Compound  Case  Functional  net restoring force F acting on the recoiling TiO at 8.37 fs [eV/Å]  net restoring force F acting on the recoiling TiO at 17.6 fs [eV/Å]  net restoring force F acting on the recoiling TiO at 28.06 fs [eV/Å]  net restoring force F acting on the recoiling TiO at 39.82 fs [eV/Å]  net restoring force F acting on the recoiling TiO at 52.42 fs [eV/Å]  net restoring force F acting on the recoiling TiO at 67.57 fs [eV/Å]
initially clean TiN(100) with 8.4 O atoms added per nm²  recoil ejection of TiO from the surface, Ti at z$_{top}$ − 1.80 Å (z$_{top}$ = highest atom), TiO kicked as one unit along the outward normal with its shared ligands, bonded to the surface via 5 Ti-N and 1 O-Ti, A = 0.71 nm², T = 0 K, 13.85 eV recoil, single trajectory  r2SCAN molecular dynamics  5.25  6.32  3.82  2.65  1.43  1.04